Crystal; Space group; Theory; Remark; Result
Ba2PbUO6; #225; r2SCAN meta-GGA; -; density 7.53 g/cm³
Cr2Te4O11; #14; r2SCAN+U; -; B_0 59 GPa
Sr5SiSb2; Pnma; r2SCAN+rVV10; -; "ΔE_hull 3 meV/atom; cohesive energy 3.51 eV/atom; density 4.15 g/cm³; formation enthalpy with spin-orbit coupling -0.994 eV/atom"
Nb6AuAl; #200; r2SCAN meta-GGA; -; "interband contribution to ε_2 at 0.5 eV 104; interband contribution to ε_2 at 0.75 eV 67; interband contribution to ε_2 at 1 eV 64; interband contribution to ε_2 at 1.25 eV 50; interband contribution to ε_2 at 1.5 eV 37; interband contribution to ε_2 at 2 eV 28"
Sc2InAl; #139; r2SCAN meta-GGA; -; "σ_abs/V for a small spherical nanoparticle in water at λ = 400–700 nm 15 μm²/μm³; σ_abs/V for a small spherical nanoparticle in water at λ = 700–1350 nm 7.1 μm²/μm³"
Sb3AsTe6; #11; r2SCAN+rVV10; -; "density of states effective mass of holes 2.4 m0; N_v at room temperature 9.4e+19 per cm³; VB1–VB2 splitting 0.04 eV"
Mg4PdZn; #97; r2SCAN meta-GGA; -; formation energy per atom -0.33 eV/atom
CeSmO2Cl2; #99; r2SCAN+U shifted to the HSE06 gap; 4f levels left out; "optical absorption edge at 1 μm⁻¹ (direct transitions only) 5.23 eV; theoretical offset of the absorption onset above the band gap 1.83 eV; optical absorption edge at 10 μm⁻¹ (direct transitions only) 7.31 eV; direct optical absorption coefficient α at λ = 589 nm 0.00 per μm; ideal solar cell efficiency for a 0.5 μm thick absorber with direct absorption only 0.1 %"